Calculated properties

When the reaction Ru(cyclo[CH2CHCHCHCHCH])* → Ru* + cyclo[CH2CHCHCHCHCH]* on Al/Ru-terminated RuAl(110) is calculated with harmonic transition-state theory on r²SCAN+rVV10//rev-vdW-DF2 (remark: the same calculation in rev-vdW-DF2 missed its lab check on barriers; DFT didn't follow the whole path; the slab's lower magnetic state isn't used; further bonds break past the saddle), the log10 of the backward rate constant in s⁻¹ (300 °C, per site at unit coverages) is 6.2. We ran r²SCAN on HSE06 geometries on Y on Hf's site next to Y on Hf's site in HfSiO4 in I41/amd (charge 0, spin 1, about C2h symmetry, nucleus: Y with 8 O at 2.13 to 2.45 Å, part of the defect, 2.35 Å from the atom with the most spin, mean of 2 alike) (remark: the isotropic part lacks core polarization) and found that its isotropic ⁸⁹Y hyperfine coupling a is 3.22 MHz and its axial ⁸⁹Y hyperfine coupling b (A∥ = a + 2b) is 0.13 MHz. When one Pd adatom on Si(111):F (one F on each surface Si) is calculated with rev-vdW-DF2 (remark: the same calculation in r2SCAN+rVV10 missed its lab check on barriers; the adatom is metastable, as it's lower once it enters or rearranges the surface; it lies within the top layers, so is no ordinary adatom; the saddle lies beneath the surface; an idealized termination), the hopping diffusion barrier in the easiest direction is 0.192 eV. When an O atom (of a hydroxyl; neighbours Ga at 1.96 Å (which has 4 O), Ga at 2.23 Å (5 O), In at 2.38 Å (6 O); H at 0.970 Å; 0.97 Å from the defect) at an O vacancy holding two H (charge +2; as one H on metal and a hydroxyl; the missing O was bonded to 3 Ga; nearest metals Ga at 1.8 Å, Ga at 2.3 Å, Ga at 2.7 Å, Ga at 3.0 Å and Ga at 3.0 Å) in indium gallium oxide (amorphous, 1 In per 2 Ga) is calculated with LAK ΔSCF on r²SCAN geometries (remark: a learned potential made the glass; without the cell's charged background, about 0.2 eV higher per unit of positive charge), the core-level O 1s binding-energy shift (relative to its element's mean in the defect-free film) is 1.55 eV. We ran r²SCAN+rVV10 on a freestanding Hf0.5Zr0.5O2 membrane with (001) faces and 6 cation layers, derived from the antipolar orthorhombic Pbca polymorph (indexing cell: 10.0 × 5.2 × 5.1 Å, cation order: alternating Hf/Zr planes, HF coverage: 2 per 53 Å² cell on each face) (remark: not checked against measurements; sensitive to the arrangement of H) and found that its magnitude of the difference between its faces' vacuum levels is 0.00 eV. When missing O atom near the interface of an Al2SiO5 film on GaN(0001) (5.0 Å into the amorphous Al2SiO5 from interface 1, the Ga face, (0001), of GaN against Al2SiO5, at a site bonded to 2 Al + 1 Si, Fermi level at the VBM of GaN, against O2 molecules) is calculated with HSE06 hybrid DFT (remark: one site in one model; not converged with the cell's size; a lower structure may be missing; not checked against measurements), the formation energy (charge +2) is 0.32 eV. We ran r²SCAN+rVV10 on one Ca atom on free-standing monolayer 1T-PtSe2 with one Se vacancy in the upper face (at the transition state for passing through) and found that its deformation energy of the sheet is 4.93 eV. When an F atom (bonded to Hf, and to Zr of the surface; one of 2 alike) of intact adsorbed HfF4 on hydroxylated monoclinic ZrO2(-111), with 4.5 bridging OH per nm² (coverage 0.75 per nm²) is calculated with PBEsol ΔSCF on r²SCAN+rVV10 geometries (remark: its lab check passed, but had no case like this; a bond of the surface opens), the core-level F 1s binding energy (from the vacuum level of the adsorbate-free surface, calibrated to one measured line) is 690.15 eV. When an O vacancy near the interface of HfO2/SiO2 on Si(001) (model 2) (interface 3, second contact of SiO2 with HfO2, 2.8 Å into a-SiO2, site coordinated by 2 Si) is calculated with r2SCAN meta-GGA (remark: one site in one model; the carrier is trapped on other atoms nearby; its rebonding leaves an atom further out short of a bond; the defect moves or rebonds away from this site; not converged with the cell's size; the same calculation in HSE06 missed its lab check), the effective correlation energy U (charge +1) is -2.65 eV. When silver at an interstitial site in zinc-blende CdTe (atoms exchanged with reservoirs of the pure elements) is calculated with r²SCAN+rVV10 with HSE06 band edges (remark: a lower state may be missing; not checked against measurements), the formation energy with Fermi level in mid gap is 0.69 eV and the most stable charge with Fermi level in mid gap is 1 e. When one NH3 molecule in amorphous SiO_x (x = 1.75) in a supercell of composition Si40O70 (at one cell's bottleneck, in a ring of 10 Si and 9 O atoms, centred 1.86 Å from the nearest atom of the undisturbed glass, closest contact H to O 2.09 Å, at the transition state) is calculated with r²SCAN+rVV10 (remark: the glass is a bond-switching model; a lower path may be missing), the harmonic wavenumber of the guest with the glass held still (highest mode) is 3550 cm-1, the harmonic wavenumber of the guest with the glass held still (2nd highest mode) is 3530 cm-1, the harmonic wavenumber of the guest with the glass held still (3rd highest mode) is 3420 cm-1, the harmonic wavenumber of the guest with the glass held still (4th highest mode) is 1640 cm-1, the harmonic wavenumber of the guest with the glass held still (5th highest mode) is 1630 cm-1 and the harmonic wavenumber of the guest with the glass held still (6th highest mode) is 1210 cm-1. When the post-reactive complex for MoO2Br2 + Ga(CH3)3 → MoO2(CH3)Br + Ga(CH3)2Br (ligand exchange, gas phase) (spin multiplicity 1) is calculated with r²SCAN-D4//ωB97X-D3(BJ) (remark: not checked against measurements), the enthalpy at 298 K relative to the separated reactants is -93.1 kJ/mol. We ran DFT (PBEsol) on randomly distributed Re_Al substitutional defects in Al in Fm-3m (2.9 for every 100 atomic sites of the perfect crystal) and found that its shortest distance from Re to the nearest Re is 3.11 Å, its shortest distance from Re to the nearest Al is 2.62 Å and its shortest distance from Al to the nearest Al is 2.63 Å. When N on Se's site at the Se core of the 30° Shockley partial in ZnSe in F-43m (Burgers vector 1/6⟨112⟩, line along ⟨110⟩, glide plane (111), lowest core structure found, one defect per 16.0 Å of line) is calculated with r2SCAN meta-GGA (remark: not checked against measurements; includes the potential of a charged line, which depends on the cell), the transition level above the bulk valence band (+1/-1, at the core) is 0.97 eV. When a Si vacancy near the SiO2/Si0.75Ge0.25(110) interface (Si0.75Ge0.25 strained to Si) (2.9 Å deep on the Si0.75Ge0.25 side of interface 1, 2 Ge + 2 Si nearest neighbours, E_F = E_VBM(Si0.75Ge0.25), referenced to elemental Si) is calculated with HSE06 hybrid DFT (remark: one site in one model; includes a wider rearrangement of the stack; its rebonding leaves an atom further out short of a bond; not converged with the cell's size; not checked against measurements), the formation energy (charge +1) is 3.06 eV and the formation energy (charge 0) is 2.86 eV. When the reaction Bi (adatom) + Si (top layer) → Bi (top layer) + Si (adatom) (incorporation of an adatom) on clean Si(001)-(2×1) under +3.0% biaxial strain (cell cross-section 2.51 nm² parallel to the surface) is calculated with HSE06-D3(BJ)//r²SCAN+rVV10 (remark: not checked against measurements; a bare dimer is flat rather than buckled in some state; on this stretched face a flat dimer may be lower), the incorporation energy (negative if favourable) is -0.18 eV. When zirconium substituting for magnesium in ZnMgSe2 in P-4m2 (ordered alloy) is calculated with DD-RSH-CAM, the highest stable charge is 2 e and the lowest stable charge is 0.00 e. When D1a Ni4W is calculated with RPBE (remark: not checked against measurements), the Fermi surface area summed over both spins is 24.6 Å⁻², the mean Fermi velocity is 2.45 ×10⁵ m/s and the density of states at the Fermi level is 1.01 states/(eV atom). We ran a mean-field microkinetic model on RPBE//rev-vdW-DF2 (worse than guessing on published processes) on thermal ALD of TiSi on Si-terminated TiSi(210) (axes b < c < a) from TiCpCl3, then Si2Cl6, then H2 (doses: 10 Pa for 2 s then 100 Pa for 10 s then 100 Pa for 10 s, with 5 s purges) (remark: this model missed its lab check; the model has no sink for the precursor's carbon, so any that stays limits growth; some by-products' volatility is assumed; no growth of TiSi; that may be false, as this functional puts deposition too far uphill; not yet steady) and found that its net Si growth per cycle (400 °C) is 0.00 atoms/nm² and its net Ti growth per cycle (400 °C) is 0.019 atoms/nm². We ran RPBE on one W adatom at the A step of Os(0001), the step with a square microfacet and found that its energy at the step's foot relative to the terrace is -1.421 eV. When B on Te's site in ZnTe in F-43m is calculated with DD-RSH-CAM (remark: spin-orbit coupling matters here, and is left out), the transition level above valence band (+1/0) is 0.27 eV, the transition level below conduction band (+1/0) is 2.54 eV, the transition level above valence band (0/-1) is 0.77 eV and the transition level below conduction band (0/-1) is 2.04 eV. We ran DFT-LDA on α-PbO2-structured TiO2 with 2 Mg_Ti and 4 Sb_Ti substitutions in 12 formula units (fully optimized lattice, most stable atomic arrangement found) (remark: the same calculation in r2SCAN+rVV10 missed its lab check; these methods wrongly put other TiO2 phases below rutile; the α-PbO2-type cell's phonons weren't tested) and found that its energy relative to the rutile phase is 2.3 meV per formula unit. We ran r2SCAN meta-GGA on a free-standing 1.13 nm thick (11-20) film of MoP in P-6m2 (7 atomic layers, with 5.6 Cl atoms/nm² adsorbed in an ordered layer on the top face, 300 K, current along [1-100]) (remark: not checked against measurements; magnetic here, unlike the bulk, perhaps spuriously; functionals differ widely on its moments; the adsorbed atoms are so close that they probably repel and overlap) and found that its ballistic conductance per width (Fermi level shifted by -0.2 eV) is 4.03 G₀/nm, its ballistic conductance per width (Fermi level shifted by -0.1 eV) is 3.72 G₀/nm, its ballistic conductance per width (Fermi level shifted by +0.1 eV) is 4.27 G₀/nm and its ballistic conductance per width (Fermi level shifted by +0.2 eV) is 3.32 G₀/nm. When a bilayer of GaSe-type GaInS2 (S-In-Ga-S from the bottom) on GaSe-type GaInS2 (S-Ga-In-S from the bottom) in AbbA BccB stacking (sites lettered from the bottom, anions in capitals) is calculated with HSE06 on r²SCAN+rVV10 geometries (remark: not checked against measurements), the valence band maximum relative to the vacuum above (at 0.21 of the way from Γ to K) is -6.408 eV, the share of the valence band maximum on layer 1 from the bottom is 50 %, the share of the valence band maximum on layer 2 from the bottom is 50 %, the conduction band minimum relative to the vacuum above (at Γ) is -3.927 eV, the share of the conduction band minimum on layer 1 from the bottom is 49 % and the share of the conduction band minimum on layer 2 from the bottom is 51 %.